Simulation summary

Formula; System; Method; Remark; Result
gas-phase reaction LaCp3 + HF → LaCp2F + CpH; -; r2SCAN-D4//PBE0-D3(BJ); "not checked against measurements; the saddle lies below the separated products; the reactants first form a complex; the barrier from the reactants' complex may be much higher"; Δ‡H (one step, 298 K, from separated reactants) -39.2 kJ mol⁻¹
the gas-phase reaction CoCp(CO)2 + Si(NH2)4 → Co(NH2)(CO)2 + Si(NH2)3(cyclo[CHCHCHCHCH]); "second reactant: a molecular model of an amino group; surface modeled: silicon nitride"; r2SCAN-D4//ωB97X-D3(BJ); "not checked against measurements; the saddle lies below the separated products; another of the model's groups binds in the highest saddle, which may lie too low"; activation enthalpy ΔH‡ at 298 K for the singlet pathway from isolated reactants 179.6 kJ mol⁻¹
gas-phase reaction Ge(NHMe)4 → GeH(NHMe)3 + HN=CH2; -; ωB97M(2)//PBE0-D3(BJ); not checked against measurements; ΔH‡_298K for a single step 310.9 kJ mol⁻¹
the gas-phase reaction WO2HF → WO2 + HF; -; CCSD(T)//PBE0-D3(BJ); "not checked against measurements; the saddle lies below the separated products"; ΔH‡_298K for a single step 314.9 kJ mol⁻¹